Crystal & Symmetry & System & Functional & Result & measured \\
\hline
B2AsP & Cm & - & hybrid DFT (HSE06) & density 4.222 g cm⁻³; mean distance to the closest neighbouring atom 1.983 Å; unit-cell edge length a 12.22 Å; b 3.269 Å; c 5.665 Å; lattice angle β of the conventional cell 117.6 ° & - \\
Pb4Hg2Se2TeS3 & C2 & - & DFT-PBEsol & density 8.190 g cm⁻³; mean distance to the closest neighbouring atom 2.753 Å; unit-cell edge length a 4.175 Å; b 22.03 Å; c 7.108 Å; lattice angle β of the conventional cell 90.01 ° & - \\
In3TiRh4 & P4/mmm, tetragonal & - & DFT (r2SCAN) & density 10.43 g cm⁻³; mean distance to the closest neighbouring atom 2.733 Å; unit-cell edge length a 4.334 Å; c 6.812 Å; avg. NN distance at the In site (8 neighbors) 2.772 Å & - \\
RuPt3 & Pmmm & - & DFT (r2SCAN) & density 19.17 g cm⁻³; mean distance to the closest neighbouring atom 2.710 Å; unit-cell edge length a 2.760 Å; b 3.892 Å; c 5.534 Å; avg. NN distance at the Pt site (12 neighbors) 2.765 Å & - \\
V2IrC & R3m & - & DFT (r2SCAN) & density 11.16 g cm⁻³; mean distance to the closest neighbouring atom 2.160 Å; unit-cell edge length a 2.835 Å; c 19.62 Å; avg. NN distance at the Ir site (12 neighbors) 2.762 Å & - \\
Na3PSe3S & R3m, rhombohedral & - & DFT (r2SCAN) & density 3.224 g cm⁻³; mean distance to the closest neighbouring atom 2.401 Å; unit-cell edge length a 10.43 Å; c 6.056 Å; avg. NN distance at the Na site (4 neighbors) 2.977 Å & - \\
Ba2AuO2F & R-3m, rhombohedral & - & DFT (r2SCAN) & density 6.507 g cm⁻³; mean distance to the closest neighbouring atom 2.342 Å; unit-cell edge length a 4.291 Å; c 25.10 Å; avg. NN distance at the Au site (2 neighbors) 2.006 Å & - \\
rock-salt PbSe & Fm-3m, cubic & +1.2% biaxial strain in the (110) plane & DFT-PBEsol & density 8.238 g cm⁻³; mean distance to the closest neighbouring atom 3.057 Å; distance from selenium to the closest atom in its first coordination shell 3.057 Å; distance from Se to its farthest first-shell neighbor 3.088 Å; strain component in the direction normal to (110) -0.877 % & unstrained PbSe (Fm-3m): density = 8.15 g/cm³ (300 K) \\